Task: estimate the an optimally tuned hybrid (PBE-based) result for BeCO3 [Pma2].
Answer: calculated difference between the minimum direct gap and the fundamental gap with the optimally tuned hybrid functional 0.23 eV, optimally tuned short-range exact-exchange fraction 38.1 % and spread Ω of the Wannier function used in the optimal tuning 0.83 Å²